| Formula | Space group | Case | measured | Method | Remark | Result |
|---|---|---|---|---|---|---|
| cupric oxide | P4_2/mmc | (1 0 1)-oriented surface, film thickness 7.7 Å | - | PBE | - | surface energy γ 0.58 J/m² |
| LiSiTaO5 | C2/c | - | - | SevenNet-l3i5 (machine-learned potential) | - | Γ-point frequency of the computational cell's topmost phonon branch 1008 cm⁻¹ |
| stishovite (silica) | - | (0 0 1)-oriented surface, film thickness 6.7 Å | SiO2 (phase not stated): electron affinity 0.9 eV | LDA | - | conduction band minimum below the vacuum level 4.62 eV |
| SiGeO4 | P21/c | - | - | SevenNet-0 (machine-learned potential) | - | cell volume per atom 8.8 Å³/atom |
| orthorhombic MgGeN2 | Pna21 | (100) surface, 13.7 Å film | - | PBEsol | - | conduction band minimum below the vacuum level 3.46 eV |
| 3R-MoSSe | R3m | - | - | HSE06@PBE | - | theoretical smallest direct gap 2.140 eV |
| C | Fd-3m | B substituting for C, 1 in 54 | - | PBEsol | - | energy of substitution 1.26 eV |
| Al3NbTi2 | P-3m1 | (10-10)-oriented surface, film thickness 3.9 Å | - | PBEsol | - | average nearest-neighbor distance ⟨d_NN⟩ 2.669 Å; geometric slab thickness excluding atomic radii 2.717 Å; closest atom–atom distance 2.641 Å |
| In2ScLa3 | P-3m1 | (10-10)-oriented surface, film thickness 19.2 Å | - | PBE | - | surface energy γ 0.84 J/m² |
| L12 Ni3Fe | Pm-3m | (111) surface, 6.1 Å film | - | PBEsol | - | near-Fermi-level density of states (DOS, window half-width ≈ 0.2 eV) 0.945 states/eV per atom; spin polarization near the Fermi level -68.29 %; largest local spin magnetic moment μ_spin 2.989 Bohr magnetons |
| ordered CuS0.5Te0.5 | P4mm | ultrathin sheet, 1-layer | - | LDA | doubtful: it includes the strain energy of another functional's geometry | formation enthalpy 0.05 eV/atom |
| NiRuZrSi2 | I-4m2 | - | - | PBE | - | lattice constant a 3.837 Å; c 9.981 Å |
| MnNa2Cl4 | Pbam | (0 1 0)-oriented surface, film thickness 5.9 Å | - | PBEsol | - | average nearest-neighbor distance ⟨d_NN⟩ 2.525 Å; geometric slab thickness excluding atomic radii 4.360 Å; closest atom–atom distance 2.420 Å |
| SnGeSi4O12 | C2 | - | - | SevenNet-0 (machine-learned potential) | - | B_0 31 GPa |
| IGZO | R3m | H_O center (next to 3 In and 1 Zn), sublattice concentration 1/16 | - | PBE+D4 | doubtful: it includes the strain energy of another functional's geometry | energy of substitution 4.52 eV |
| beta-nickel diarsenide | - | - | - | PBE | - | near-Fermi-level density of states (DOS, window half-width ≈ 0.2 eV) 0.426 states/eV per atom |
| Al3PAsSb | Cm | (0 1 0)-oriented surface, film thickness 8.2 Å | - | HSE06@PBE | - | theoretical VBM–CBM gap 1.71 eV |
| ZrHfGe2O8 | I-4 | P_O center (site 1 of 2), sublattice concentration 1/16 | - | PBEsol | doubtful | energy of substitution 6.87 eV |
| PbAs2Se2Te2 | R-3m | ultrathin sheet, 2-layer | - | LDA | - | average electron effective mass 0.08 m0 |
| ordered WS0.5Se1.5 | P3m1 | P_Se center (site 2 of 3), sublattice concentration 1/12 | - | rev-vdW-DF2 | - | lattice constant a 3.274 Å; c 12.71 Å; average of the 3 shortest interatomic distances from the doping site 2.435 Å; atomic volume change ΔΩ/Ω_0 -1.317 % |
| MoHfSi | Pnma | - | - | PBEsol | - | near-Fermi-level density of states (DOS, window half-width ≈ 0.4 eV) 0.437 states/eV per atom |
| ordered GeTe0.25Se0.75 | R3m | - | - | PET-MAD-S 1.6 (machine-learned potential) | - | Hill shear modulus 16.74 GPa; Young's modulus E in the Hill approximation 41.56 GPa; C11 74.76 GPa; C12 19.94 GPa; C13 24.49 GPa; C33 20.32 GPa |
| RhAl2 | P4/mmm | Rh_i^{0} center, 24-atom simulation cell | - | PBE | - | near-Fermi-level density of states (DOS, window half-width ≈ 0.4 eV) 0.353 states/eV per atom |
| Al2CuTi | Imm2 | (1 0 0)-oriented surface, film thickness 6.8 Å | - | EAM (force field) | - | surface energy γ 1.36 J/m² |